| crystal | space group | system | functional | result |
|---|---|---|---|---|
| Fe1 Ni2(100) slab | I4/mmm, #139 | thickness t = 6.3 Å | r²SCAN | density of states within about 0.2 eV of the Fermi level 0.789 states/eV per atom; spin polarisation near the Fermi level -64.46 %; largest spin moment on one atom 3.190 μB |
| Al3 Ga3 La2 Pd1 Pt3 | P3m1, #156 | - | PET-MAD-S 1.6 (machine-learned potential) | volume 18.5 Å³/atom |